Q: What does PBEsol give for PtAlGa (space group #216)?
A: The density ρ is 9.434 g/cm³, the average nearest-neighbor distance ⟨d_NN⟩ is 2.555 angstrom, the average distance between Ga and its 4 nearest neighbours is 2.555 angstrom and the average distance between Al and its 4 nearest neighbours is 2.555 angstrom.

Q: What does PBE give for Li2CuMoWO8 (space group P1)?
A: The density ρ is 5.492 g/cm³, the average nearest-neighbor distance ⟨d_NN⟩ is 1.869 angstrom, the cell length a is 5.104 angstrom, the b-axis lattice constant is 5.487 angstrom, the lattice constant c is 6.002 angstrom and the average distance between W and its 5 nearest neighbours is 1.896 angstrom.

Task: estimate the PBE result for Ba8Bi2AsP (space group Amm2).
Answer: density ρ 5.382 g/cm³, average nearest-neighbor distance ⟨d_NN⟩ 3.432 angstrom, cell length a 7.397 angstrom, b-axis lattice constant 7.324 angstrom, lattice constant c 18.48 angstrom and average distance between As and its 9 nearest neighbours 3.653 angstrom

Q: What does r2SCAN give for Al6P2NAs3 (space group #157)?
A: The density ρ is 3.298 g/cm³, the average nearest-neighbor distance ⟨d_NN⟩ is 2.199 angstrom, the cell length a is 6.574 angstrom, the lattice constant c is 6.225 angstrom, the average distance between P and its 4 nearest neighbours is 2.424 angstrom and the average distance between N and its 4 nearest neighbours is 1.968 angstrom.

Q: What does r2SCAN give for ordered Si0.25Ge0.75 (space group #115)?
A: The density ρ is 4.635 g/cm³, the average nearest-neighbor distance ⟨d_NN⟩ is 2.419 angstrom, the average distance between Si and its 4 nearest neighbours is 2.409 angstrom and the average distance between Ge and its 4 nearest neighbours is 2.434 angstrom.

Task: estimate the PBEsol result for In4Y2ScAlN8 (space group P3m1).
Answer: density ρ 5.598 g/cm³, average nearest-neighbor distance ⟨d_NN⟩ 2.107 angstrom, cell length a 3.539 angstrom, lattice constant c 22.45 angstrom, average distance between Al and its 4 nearest neighbours 2.045 angstrom and average distance between Sc and its 4 nearest neighbours 2.119 angstrom

Q: What does PBE give for In4AlGaP3As3 (space group Cm)?
A: The density ρ is 4.656 g/cm³, the average nearest-neighbor distance ⟨d_NN⟩ is 2.505 angstrom, the cell length a is 21.78 angstrom, the b-axis lattice constant is 4.187 angstrom, the lattice constant c is 7.244 angstrom and the cell angle beta (conventional cell) is 109.4 deg.

Q: What does r2SCAN give for Ba2TiNbO6 (space group P4/mmm)?
A: The density ρ is 6.389 g/cm³, the average nearest-neighbor distance ⟨d_NN⟩ is 2.192 angstrom, the cell length a is 5.723 angstrom, the lattice constant c is 4.058 angstrom and the average distance between Ba and its 12 nearest neighbours is 2.864 angstrom.

Q: What does PBE give for Pd6SiGe2 (space group #143)?
A: The density ρ is 9.858 g/cm³, the average nearest-neighbor distance ⟨d_NN⟩ is 2.503 angstrom, the cell length a is 6.684 angstrom, the lattice constant c is 3.535 angstrom, the average distance between Si and its 9 nearest neighbours is 2.549 angstrom and the average distance between Ge and its 9 nearest neighbours is 2.639 angstrom.

Task: estimate the PBE result for Sr2MnSnO6 (space group #164).
Answer: density ρ 5.069 g/cm³, average nearest-neighbor distance ⟨d_NN⟩ 2.085 angstrom, cell length a 5.654 angstrom, lattice constant c 5.264 angstrom and average distance between Sr and its 9 nearest neighbours 2.779 angstrom

Task: estimate the PBE result for Mg4SnSi3N8 (space group #160).
Answer: density ρ 3.610 g/cm³, average nearest-neighbor distance ⟨d_NN⟩ 1.835 angstrom, cell length a 6.355 angstrom, lattice constant c 16.27 angstrom, average distance between Sn and its 4 nearest neighbours 2.101 angstrom and average distance between Si and its 4 nearest neighbours 1.853 angstrom

Task: estimate the PBE+D3(BJ) result for La3YO4I4 (space group #107).
Answer: density ρ 5.927 g/cm³, average nearest-neighbor distance ⟨d_NN⟩ 2.675 angstrom, cell length a 5.774 angstrom, lattice constant c 18.11 angstrom, average distance between La and its 4 nearest neighbours 2.385 angstrom and average distance between Y and its 4 nearest neighbours 2.252 angstrom

Task: estimate the PBEsol result for La2Pt2BiSb (space group P-4m2).
Answer: density ρ 10.47 g/cm³, average nearest-neighbor distance ⟨d_NN⟩ 2.940 angstrom, average distance between Bi and its 4 nearest neighbours 2.989 angstrom and average distance between Sb and its 4 nearest neighbours 2.915 angstrom

Task: estimate the PBEsol result for HfTiSi6O16 (space group #5).
Answer: density ρ 2.557 g/cm³, average nearest-neighbor distance ⟨d_NN⟩ 1.640 angstrom, cell length a 16.73 angstrom, b-axis lattice constant 7.538 angstrom, lattice constant c 7.490 angstrom and cell angle beta (conventional cell) 116.5 deg

When CsPbCl3 (Pm-3m) is measured, the density is 4.168 g/cm³ (cubic perovskite, 323 K, X-ray) and a = 5.605 Å (cubic).
Q: What does LDA give for cubic CsPbCl3 (space group Pm-3m)?
A: The density ρ is 4.379 g/cm³, the average nearest-neighbor distance ⟨d_NN⟩ is 2.995 angstrom, the cell length a is 5.532 angstrom and the average distance between Cl and its 2 nearest neighbours is 2.766 angstrom.

Q: What does PBE give for Mg3SbAs (space group #12)?
A: The density ρ is 3.696 g/cm³, the average nearest-neighbor distance ⟨d_NN⟩ is 2.738 angstrom, the cell length a is 15.90 angstrom, the b-axis lattice constant is 4.483 angstrom, the lattice constant c is 7.675 angstrom and the cell angle beta (conventional cell) is 117.7 deg.